low-density amorphous structure of InGaZnO4 at 5.24 grams per cubic centimetre, In atom (neighbours O at 2.05, 2.08, 2.14, 2.15 and 2.18 Å; nearest metal Zn at 3.03 Å; 5.15 Å from the defect) at an O vacancy holding one H (charge 0; as H on metal; the missing O was bonded to 1 Ga and 2 Zn; nearest metals Ga at 1.7 Å, Zn at 1.8 Å, Zn at 1.8 Å, In at 3.1 Å and Zn at 3.5 Å) by r2SCAN (remark: not checked against measurements; a learned potential made the glass; it may ionize in a larger cell; this method's Ga and In couplings were 30 to 70% too small in two measured radicals; the isotropic part lacks core polarization; this form is never the stable one in HSE06) => isotropic ¹¹⁵In hyperfine coupling 116 MHz, principal ¹¹⁵In hyperfine value (smallest in size) 113 MHz, principal ¹¹⁵In hyperfine value (middle in size) 114 MHz, principal ¹¹⁵In hyperfine value (largest in size) 122 MHz
amorphous In-Ga oxide (In:Ga = 3:1), In atom (neighbours O at 2.08, 2.08, 2.14, 2.18 and 2.29 Å; nearest metal In at 3.11 Å; 3.27 Å from the defect) at an O vacancy holding one H (charge 0; as H on metal; the missing O was bonded to 4 In; nearest metals In at 1.9 Å, In at 2.0 Å, In at 2.4 Å, In at 3.8 Å and In at 3.8 Å) by HSE06 on r²SCAN geometries (remark: not checked against measurements; a learned potential made the glass; it may ionize in a larger cell; this method's Ga and In couplings were 30 to 70% too small in two measured radicals; the isotropic part lacks core polarization; this form is never the stable one in HSE06) => isotropic ¹¹⁵In hyperfine coupling 171 MHz, principal ¹¹⁵In hyperfine value (smallest in size) 167 MHz, principal ¹¹⁵In hyperfine value (middle in size) 167 MHz, principal ¹¹⁵In hyperfine value (largest in size) 180 MHz
amorphous phase of In-Ga-Zn-O with 2:1:2 cation stoichiometry, In atom (neighbours O at 2.10, 2.12, 2.12, 2.23, 2.28 and 2.46 Å; nearest metal Ga at 2.93 Å; 5.3 Å from the defect) at an O vacancy (charge +1; the missing O was bonded to 2 In and 1 Ga; nearest metals In at 1.7 Å, In at 2.1 Å, Ga at 2.1 Å, Ga at 3.2 Å and Zn at 3.4 Å) by HSE06 on r²SCAN geometries (remark: not checked against measurements; a learned potential made the glass; it may ionize in a larger cell; this method's Ga and In couplings were 30 to 70% too small in two measured radicals; the isotropic part lacks core polarization; this form is never the stable one in HSE06) => isotropic ¹¹⁵In hyperfine coupling 81.3 MHz, principal ¹¹⁵In hyperfine value (smallest in size) 79.0 MHz, principal ¹¹⁵In hyperfine value (middle in size) 79.0 MHz, principal ¹¹⁵In hyperfine value (largest in size) 86.0 MHz
amorphous phase of In-Ga-Zn-O with 3:1:1 cation stoichiometry, In atom (neighbours O at 2.09, 2.09, 2.10, 2.16 and 2.21 Å; nearest metal Zn at 3.09 Å; 4.26 Å from the defect) at an O vacancy holding one H (charge 0; as H on metal; the missing O was bonded to 2 In, 1 Ga and 1 Zn; nearest metals In at 2.0 Å, In at 2.1 Å, In at 2.5 Å, Zn at 2.6 Å and Ga at 3.2 Å) by r2SCAN (remark: not checked against measurements; a learned potential made the glass; this method's Ga and In couplings were 30 to 70% too small in two measured radicals; the isotropic part lacks core polarization; this form is never the stable one in HSE06) => isotropic ¹¹⁵In hyperfine coupling 42.5 MHz, principal ¹¹⁵In hyperfine value (smallest in size) 40.9 MHz, principal ¹¹⁵In hyperfine value (middle in size) 41.2 MHz, principal ¹¹⁵In hyperfine value (largest in size) 45.4 MHz
In-Ga-O in the amorphous phase (In:Ga at. ratio 1:5), In atom (neighbours O at 2.08, 2.11, 2.18, 2.18 and 2.35 Å; H at 2.00 Å; nearest metal Ga at 3.08 Å; 2.0 Å from the defect) at an O vacancy holding two H (charge +1; as two H on metals; the missing O was bonded to 1 In and 3 Ga; nearest metals Ga at 2.1 Å, Ga at 2.3 Å, In at 2.3 Å, Ga at 2.9 Å and In at 3.6 Å) by r2SCAN (remark: a learned potential made the glass; the structure isn't a minimum in HSE06; this method's Ga and In couplings were 30 to 70% too small in two measured radicals; the isotropic part lacks core polarization; this form is never the stable one in HSE06) => isotropic ¹¹⁵In hyperfine coupling 21.1 MHz, principal ¹¹⁵In hyperfine value (smallest in size) 19.1 MHz, principal ¹¹⁵In hyperfine value (middle in size) 19.8 MHz, principal ¹¹⁵In hyperfine value (largest in size) 24.5 MHz
amorphous phase of In-Ga-Zn-O with 1:4:1 cation stoichiometry, In atom (neighbours O at 2.11, 2.20, 2.20, 2.23, 2.24 and 2.33 Å; nearest metal Ga at 3.26 Å; 4.68 Å from the defect) at an O vacancy (charge +1; the missing O was bonded to 1 In, 2 Ga and 1 Zn; nearest metals In at 2.1 Å, Ga at 2.4 Å, Zn at 2.6 Å, Ga at 2.8 Å and Zn at 3.2 Å) by r2SCAN (remark: not checked against measurements; a learned potential made the glass; this method's Ga and In couplings were 30 to 70% too small in two measured radicals; the isotropic part lacks core polarization; this form is never the stable one in HSE06) => isotropic ¹¹⁵In hyperfine coupling 102 MHz, principal ¹¹⁵In hyperfine value (smallest in size) 102 MHz, principal ¹¹⁵In hyperfine value (middle in size) 102 MHz, principal ¹¹⁵In hyperfine value (largest in size) 103 MHz
In-Zn-O in the amorphous phase (In:Zn at. ratio 1:3), In atom (neighbours O at 2.03, 2.09, 2.12, 2.24 and 2.26 Å; nearest metal Zn at 3.01 Å; 3.2 Å from the defect) at interstitial H (charge 0; as H on metal; nearest metals Zn at 1.8 Å, Zn at 2.0 Å, In at 2.3 Å, In at 3.0 Å and Zn at 3.1 Å) by r2SCAN (remark: a learned potential made the glass; the structure isn't a minimum in HSE06; this method's Ga and In couplings were 30 to 70% too small in two measured radicals; the isotropic part lacks core polarization; this form is never the stable one in HSE06) => isotropic ¹¹⁵In hyperfine coupling -49.2 MHz, principal ¹¹⁵In hyperfine value (smallest in size) -48.9 MHz, principal ¹¹⁵In hyperfine value (middle in size) -49.1 MHz, principal ¹¹⁵In hyperfine value (largest in size) -49.5 MHz
amorphous phase of In-Ga-Zn-O with 3:2:1 cation stoichiometry, In atom (neighbours O at 2.13, 2.16, 2.20, 2.21, 2.23 and 2.36 Å; nearest metal Ga at 3.16 Å; 2.63 Å from the defect) at interstitial H (charge 0; as H on metal; nearest metals Ga at 1.9 Å, In at 2.4 Å, In at 2.5 Å, In at 2.6 Å and Ga at 2.9 Å) by HSE06 on r²SCAN geometries (remark: a learned potential made the glass; this method's Ga and In couplings were 30 to 70% too small in two measured radicals; the isotropic part lacks core polarization; this form is never the stable one in HSE06) => isotropic ¹¹⁵In hyperfine coupling -48.9 MHz, principal ¹¹⁵In hyperfine value (smallest in size) -46.7 MHz, principal ¹¹⁵In hyperfine value (middle in size) -48.4 MHz, principal ¹¹⁵In hyperfine value (largest in size) -51.7 MHz
amorphous phase of In-Ga-Zn-O with 3:1:2 cation stoichiometry, In atom (neighbours O at 2.19, 2.24, 2.24, 2.33 and 2.64 Å; H at 2.37 Å; nearest metal Ga at 2.86 Å; 2.2 Å from the defect) with the most spin in its sphere at an O vacancy holding one H (charge 0; as H on metal; the missing O was bonded to 2 In, 1 Ga and 1 Zn; nearest metals Zn at 1.9 Å, Ga at 2.0 Å, In at 2.1 Å, In at 2.2 Å and Ga at 3.7 Å) by r2SCAN (remark: not checked against measurements; a learned potential made the glass; it may ionize in a larger cell; this method's Ga and In couplings were 30 to 70% too small in two measured radicals; the isotropic part lacks core polarization; this form is never the stable one in HSE06) => isotropic ¹¹⁵In hyperfine coupling 6012 MHz, principal ¹¹⁵In hyperfine value (smallest in size) 5949 MHz, principal ¹¹⁵In hyperfine value (middle in size) 5950 MHz, principal ¹¹⁵In hyperfine value (largest in size) 6135 MHz
amorphous phase of In-Ga-Zn-O with 10:1:1 cation stoichiometry, In atom (neighbours O at 2.04, 2.08, 2.19, 2.21 and 2.23 Å; nearest metal Ga at 3.11 Å; 4.12 Å from the defect) at interstitial H (charge 0; as H on metal; nearest metals Zn at 1.7 Å, In at 2.2 Å, In at 2.8 Å, In at 3.0 Å and Ga at 3.2 Å) by r2SCAN (remark: a learned potential made the glass; the structure isn't a minimum in HSE06; this method's Ga and In couplings were 30 to 70% too small in two measured radicals; the isotropic part lacks core polarization; this form is never the stable one in HSE06) => isotropic ¹¹⁵In hyperfine coupling -87.8 MHz, principal ¹¹⁵In hyperfine value (smallest in size) -81.8 MHz, principal ¹¹⁵In hyperfine value (middle in size) -89.6 MHz, principal ¹¹⁵In hyperfine value (largest in size) -92.0 MHz
amorphous In-Ga-Zn oxide (In:Ga:Zn = 5:1:6), In atom (neighbours O at 2.06, 2.11, 2.20 and 2.21 Å; nearest metal Zn at 3.02 Å; 1.96 Å from the defect) with the most spin in its sphere at an O vacancy (charge +1; the missing O was bonded to 1 In, 1 Ga and 2 Zn; nearest metals Ga at 1.9 Å, In at 2.0 Å, Zn at 2.0 Å, Zn at 2.8 Å and Zn at 2.9 Å) by HSE06 on r²SCAN geometries (remark: not checked against measurements; a learned potential made the glass; it may ionize in a larger cell; this method's Ga and In couplings were 30 to 70% too small in two measured radicals; the isotropic part lacks core polarization; this form is never the stable one in HSE06) => isotropic ¹¹⁵In hyperfine coupling 2520 MHz, principal ¹¹⁵In hyperfine value (smallest in size) 2429 MHz, principal ¹¹⁵In hyperfine value (middle in size) 2432 MHz, principal ¹¹⁵In hyperfine value (largest in size) 2698 MHz
In-Zn-O in the amorphous phase (In:Zn at. ratio 1:2), In atom (neighbours O at 2.07, 2.09, 2.15, 2.34 and 2.36 Å; H at 2.18 Å; nearest metal Zn at 3.11 Å; 2.18 Å from the defect) at interstitial H (charge 0; as H on metal; nearest metals Zn at 1.8 Å, Zn at 2.0 Å, In at 2.2 Å, Zn at 3.1 Å and Zn at 3.1 Å) by LAK on r²SCAN geometries (remark: a learned potential made the glass; the structure isn't a minimum in HSE06; the isotropic part lacks core polarization; this form is never the stable one in HSE06) => isotropic ¹¹⁵In hyperfine coupling -154 MHz, principal ¹¹⁵In hyperfine value (smallest in size) -145 MHz, principal ¹¹⁵In hyperfine value (middle in size) -157 MHz, principal ¹¹⁵In hyperfine value (largest in size) -160 MHz
amorphous phase of In-Ga-Zn-O with 2:1:1 cation stoichiometry, In atom (neighbours O at 2.02, 2.07, 2.10 and 2.56 Å; nearest metal Zn at 2.97 Å; 1.99 Å from the defect) with the most spin in its sphere at an O vacancy (charge +1; the missing O was bonded to 3 In and 1 Zn; nearest metals Zn at 1.9 Å, In at 2.0 Å, In at 2.4 Å, In at 2.7 Å and Zn at 3.5 Å) by r2SCAN (remark: not checked against measurements; a learned potential made the glass; this method's Ga and In couplings were 30 to 70% too small in two measured radicals; the isotropic part lacks core polarization; this form is never the stable one in HSE06) => isotropic ¹¹⁵In hyperfine coupling 2071 MHz, principal ¹¹⁵In hyperfine value (smallest in size) 1992 MHz, principal ¹¹⁵In hyperfine value (middle in size) 1992 MHz, principal ¹¹⁵In hyperfine value (largest in size) 2229 MHz
amorphous In-Ga oxide (In:Ga = 1:2), In atom (neighbours O at 2.08, 2.10, 2.13 and 2.20 Å; nearest metal Ga at 3.16 Å; 2.15 Å from the defect) at an O vacancy (charge +1; the missing O was bonded to 1 In and 2 Ga; nearest metals Ga at 1.7 Å, In at 2.1 Å, Ga at 2.5 Å, In at 3.1 Å and Ga at 3.6 Å) by r2SCAN (remark: not checked against measurements; a learned potential made the glass; this method's Ga and In couplings were 30 to 70% too small in two measured radicals; the isotropic part lacks core polarization; this form is never the stable one in HSE06) => isotropic ¹¹⁵In hyperfine coupling 1382 MHz, principal ¹¹⁵In hyperfine value (smallest in size) 1330 MHz, principal ¹¹⁵In hyperfine value (middle in size) 1331 MHz, principal ¹¹⁵In hyperfine value (largest in size) 1485 MHz
amorphous phase of In-Ga-Zn-O with 1:1:4 cation stoichiometry, In atom (neighbours O at 2.12, 2.15, 2.18 and 2.22 Å; nearest metal Zn at 3.06 Å; 1.7 Å from the defect) with the most spin in its sphere at an O vacancy (charge +1; the missing O was bonded to 2 In and 2 Zn; nearest metals In at 1.7 Å, Zn at 2.0 Å, Zn at 2.3 Å, Ga at 3.0 Å and In at 3.1 Å) by r2SCAN (remark: not checked against measurements; a learned potential made the glass; this method's Ga and In couplings were 30 to 70% too small in two measured radicals; the isotropic part lacks core polarization; this form is never the stable one in HSE06) => isotropic ¹¹⁵In hyperfine coupling 2330 MHz, principal ¹¹⁵In hyperfine value (smallest in size) 2255 MHz, principal ¹¹⁵In hyperfine value (middle in size) 2260 MHz, principal ¹¹⁵In hyperfine value (largest in size) 2476 MHz
In-Ga-O in the amorphous phase (In:Ga at. ratio 1:1), In atom (neighbours O at 2.06, 2.11, 2.14, 2.23, 2.29 and 2.40 Å; nearest metal Ga at 2.99 Å; 5.51 Å from the defect) at an O vacancy (charge +1; the missing O was bonded to 2 In and 1 Ga; nearest metals In at 2.0 Å, Ga at 3.1 Å, In at 3.1 Å, Ga at 3.2 Å and Ga at 3.2 Å) by HSE06 on r²SCAN geometries (remark: not checked against measurements; a learned potential made the glass; this method's Ga and In couplings were 30 to 70% too small in two measured radicals; the isotropic part lacks core polarization; this form is never the stable one in HSE06) => isotropic ¹¹⁵In hyperfine coupling 43.7 MHz, principal ¹¹⁵In hyperfine value (smallest in size) 42.0 MHz, principal ¹¹⁵In hyperfine value (middle in size) 42.3 MHz, principal ¹¹⁵In hyperfine value (largest in size) 46.7 MHz
In-Ga-O in the amorphous phase (In:Ga at. ratio 2:1), In atom (neighbours O at 2.04, 2.07, 2.16, 2.19 and 2.28 Å; nearest metal In at 3.07 Å; 2.52 Å from the defect) at an O vacancy (charge +1; the missing O was bonded to 2 In and 2 Ga; nearest metals Ga at 1.8 Å, In at 2.5 Å, Ga at 2.6 Å, In at 2.8 Å and Ga at 3.4 Å) by LAK on r²SCAN geometries (remark: not checked against measurements; a learned potential made the glass; it may ionize in a larger cell; the isotropic part lacks core polarization; this form is never the stable one in HSE06) => isotropic ¹¹⁵In hyperfine coupling 152 MHz, principal ¹¹⁵In hyperfine value (smallest in size) 138 MHz, principal ¹¹⁵In hyperfine value (middle in size) 141 MHz, principal ¹¹⁵In hyperfine value (largest in size) 178 MHz
amorphous phase of In-Ga-Zn-O with 1:2:1 cation stoichiometry, In atom (neighbours O at 2.07, 2.09, 2.12 and 2.23 Å; nearest metal Ga at 2.87 Å; 1.93 Å from the defect) at an O vacancy (charge +1; the missing O was bonded to 1 In, 2 Ga and 1 Zn; nearest metals Ga at 1.8 Å, In at 1.9 Å, Ga at 2.1 Å, Zn at 2.5 Å and Zn at 3.5 Å) by HSE06 on r²SCAN geometries (remark: not checked against measurements; a learned potential made the glass; this method's Ga and In couplings were 30 to 70% too small in two measured radicals; the isotropic part lacks core polarization; this form is never the stable one in HSE06) => isotropic ¹¹⁵In hyperfine coupling 1259 MHz, principal ¹¹⁵In hyperfine value (smallest in size) 1174 MHz, principal ¹¹⁵In hyperfine value (middle in size) 1180 MHz, principal ¹¹⁵In hyperfine value (largest in size) 1424 MHz
In-Zn-O in the amorphous phase (In:Zn at. ratio 5:1), In atom (neighbours O at 2.11, 2.19, 2.19, 2.25, 2.30 and 2.44 Å; nearest metal In at 3.38 Å; 4.67 Å from the defect) at an O vacancy (charge +1; the missing O was bonded to 3 In; nearest metals In at 2.0 Å, In at 2.0 Å, In at 2.3 Å, Zn at 3.4 Å and Zn at 3.5 Å) by LAK on r²SCAN geometries (remark: not checked against measurements; a learned potential made the glass; it may ionize in a larger cell; the isotropic part lacks core polarization; this form is never the stable one in HSE06) => isotropic ¹¹⁵In hyperfine coupling 82.0 MHz, principal ¹¹⁵In hyperfine value (smallest in size) 80.0 MHz, principal ¹¹⁵In hyperfine value (middle in size) 81.0 MHz, principal ¹¹⁵In hyperfine value (largest in size) 84.0 MHz
amorphous phase of In-Ga-Zn-O with 2:3:1 cation stoichiometry, In atom (neighbours O at 2.04, 2.04, 2.05 and 2.07 Å; nearest metal Zn at 3.21 Å; 3.02 Å from the defect) at an O vacancy (charge +1; the missing O was bonded to 2 In and 1 Ga; nearest metals In at 2.3 Å, In at 2.4 Å, Ga at 2.9 Å, In at 3.0 Å and Zn at 3.4 Å) by LAK on r²SCAN geometries (remark: not checked against measurements; a learned potential made the glass; it may ionize in a larger cell; the isotropic part lacks core polarization; this form is never the stable one in HSE06) => isotropic ¹¹⁵In hyperfine coupling 143 MHz, principal ¹¹⁵In hyperfine value (smallest in size) 141 MHz, principal ¹¹⁵In hyperfine value (middle in size) 142 MHz, principal ¹¹⁵In hyperfine value (largest in size) 145 MHz
In-Zn-O in the amorphous phase (In:Zn at. ratio 1:5), In atom (neighbours O at 2.12, 2.13, 2.13, 2.17 and 2.21 Å; nearest metal In at 3.07 Å; 3.92 Å from the defect) at an O vacancy (charge +1; the missing O was bonded to 1 In and 3 Zn; nearest metals Zn at 1.7 Å, Zn at 2.3 Å, Zn at 2.4 Å, In at 2.6 Å and Zn at 3.3 Å) by r2SCAN (remark: not checked against measurements; a learned potential made the glass; this method's Ga and In couplings were 30 to 70% too small in two measured radicals; the isotropic part lacks core polarization; this form is never the stable one in HSE06) => isotropic ¹¹⁵In hyperfine coupling 41.8 MHz, principal ¹¹⁵In hyperfine value (smallest in size) 38.8 MHz, principal ¹¹⁵In hyperfine value (middle in size) 39.7 MHz, principal ¹¹⁵In hyperfine value (largest in size) 46.9 MHz
amorphous phase of In-Ga-Zn-O with 4:1:1 cation stoichiometry, In atom (neighbours O at 2.04, 2.07, 2.10, 2.12 and 2.23 Å; nearest metal In at 3.19 Å; 2.45 Å from the defect) at an O vacancy (charge +1; the missing O was bonded to 3 In and 1 Zn; nearest metals In at 2.0 Å, In at 2.3 Å, Zn at 2.4 Å, In at 2.4 Å and Zn at 3.2 Å) by LAK on r²SCAN geometries (remark: not checked against measurements; a learned potential made the glass; it may ionize in a larger cell; the isotropic part lacks core polarization; this form is never the stable one in HSE06) => isotropic ¹¹⁵In hyperfine coupling 76.0 MHz, principal ¹¹⁵In hyperfine value (smallest in size) 74.0 MHz, principal ¹¹⁵In hyperfine value (middle in size) 75.0 MHz, principal ¹¹⁵In hyperfine value (largest in size) 80.0 MHz
In-Zn-O in the amorphous phase (In:Zn at. ratio 2:1), In atom (neighbours O at 2.09, 2.10, 2.12, 2.16 and 2.24 Å; nearest metal In at 3.06 Å; 2.15 Å from the defect) at an O vacancy (charge +1; the missing O was bonded to 3 In and 1 Zn; nearest metals In at 1.8 Å, In at 2.2 Å, Zn at 2.2 Å, In at 2.8 Å and In at 3.6 Å) by LAK on r²SCAN geometries (remark: not checked against measurements; a learned potential made the glass; it may ionize in a larger cell; the isotropic part lacks core polarization; this form is never the stable one in HSE06) => isotropic ¹¹⁵In hyperfine coupling 303 MHz, principal ¹¹⁵In hyperfine value (smallest in size) 278 MHz, principal ¹¹⁵In hyperfine value (middle in size) 280 MHz, principal ¹¹⁵In hyperfine value (largest in size) 350 MHz